Calculated properties

With MACE-MPA-0 (machine-learned potential), we obtain for Ni substituting for Zn in Ta2ZnS4 (space group P-3m1) (1 in 4) (remark: doubtful: it includes the strain energy of another functional's geometry) a substitution energy of -0.23 eV. With optB88-vdW, we obtain for an As dopant on a Te site (3-fold site) in rhombohedral SnSb2S2Te2 (space group #160) (1/8 substitution) (remark: doubtful: it includes the strain energy of another functional's geometry) a substitution energy of 0.17 eV. Calculations on an Au dopant on a Ni site (16-fold site) in cubic Ni5Hf (space group #216) (1/20 substitution) with SCAN (remark: doubtful: it includes the strain energy of another functional's geometry) yield a substitution energy of -0.89 eV. With optB88-vdW, we obtain for a Pb dopant on an In site in cubic GaIn3N4 (space group #215) (1/12 substitution) (remark: doubtful: it includes the strain energy of another functional's geometry) a substitution energy of 1.79 eV. Calculations on a vanadium dopant on a Ta site in trigonal NbTaTiC3 (space group #156) (1/4 substitution) with PBEsol (remark: doubtful: it includes the strain energy of another functional's geometry) yield a substitution energy of 0.68 eV. Calculations on a Pb dopant on an In site (site 2 of 2) in trigonal GaIn2P3 (space group #156) (1/8 substitution) with PBE (remark: doubtful: it includes the strain energy of another functional's geometry) yield a substitution energy of 1.44 eV. With PET-OMat-S (machine-learned potential), we obtain for a Si dopant on an Al site in rhombohedral AlGaO3 (space group #148) (1/8 substitution) a substitution energy of 2.28 eV. Calculations on a Te dopant on a Sb site (next to 1 Ga and 3 In) in monoclinic AlGa3InSb5 (space group #8) (1/15 substitution) with SevenNet-l3i5 (machine-learned potential) yield a substitution energy of -0.47 eV. With PBEsol, we obtain for Al substituting for Si (site 1 of 5) in SnSi5C6 (space group P3m1) (1 in 15) (remark: doubtful: it includes the strain energy of another functional's geometry) a substitution energy of 1.17 eV. Calculations on Nb substituting for Mo (site 2 of 2) in TaMoN2 (space group P3m1) (1 in 8) with PBE (remark: doubtful: it includes the strain energy of another functional's geometry) yield a substitution energy of -1.40 eV. Calculations on a Li dopant on a Ga site in hexagonal Ga2Y (space group #191) (1/16 substitution) with PBEsol (remark: doubtful) yield a substitution energy of 0.63 eV. Calculations on a Sr dopant on a Na site in hexagonal PdBaNaH3 (space group #194) (1/6 substitution) with revPBE (remark: doubtful: it includes the strain energy of another functional's geometry) yield a substitution energy of -0.12 eV. With PBE, we obtain for a Se dopant on a S site in vysotskite (palladium monosulfide) (space group #84) (1/16 substitution) a substitution energy of 0.16 eV. Calculations on Ge substituting for Al in B2 RuAl (space group Pm-3m) (1 in 16) with PET-OMAD-S (machine-learned potential) yield a substitution energy of 0.24 eV. With SevenNet-0 (machine-learned potential), we obtain for a C dopant on a P site (site 3 of 3) in monoclinic Ga2PAs (space group #5) (1/9 substitution) a substitution energy of 2.95 eV. Calculations on a S dopant on a P site in trigonal Ga2NP (space group #156) (1/9 substitution) with LDA (remark: doubtful: it includes the strain energy of another functional's geometry) yield a substitution energy of -0.90 eV. Calculations on N substituting for O (site 2 of 3) in Al2O3 (space group R3m) (1 in 21) with MACE-MPA-0 (machine-learned potential) (remark: doubtful) yield a substitution energy of 4.87 eV. With PBE, we obtain for a Bi dopant on a Ge site in orthorhombic GeSnO4 (space group #65) (1/4 substitution) a substitution energy of 2.52 eV. Calculations on a Mg dopant on an In site (next to 1 As and 3 Sb) in trigonal In3AsSb2 (space group #156) (1/12 substitution) with PBE (remark: doubtful: it includes the strain energy of another functional's geometry) yield a substitution energy of -0.02 eV. With LDA, we obtain for an As dopant on a C site (site 1 of 2) in trigonal CSi3 (space group #156) (1/8 substitution) (remark: doubtful: it includes the strain energy of another functional's geometry) a substitution energy of 0.15 eV. With r²SCAN, we obtain for a Sb dopant on a Te site (site 2 of 4) in trigonal W3TaSe4Te4 (space group #156) (1/12 substitution) (remark: doubtful: it includes the strain energy of another functional's geometry) a substitution energy of 1.27 eV. With MACE-MPA-0 (machine-learned potential), we obtain for a Pb dopant on a Ni site in 1T-nickel ditelluride (1/9 substitution) a substitution energy of 1.49 eV. With MACE-MPA-0 (machine-learned potential), we obtain for a Bi dopant on a S site (site 1 of 2) in trigonal Hg2SSe (space group #156) (1/8 substitution) a substitution energy of 1.04 eV. Calculations on a B dopant on a C site (next to 3 Si and 1 W) in trigonal WSiC2 (space group #156) (1/18 substitution) with PBEsol yield a substitution energy of 0.81 eV.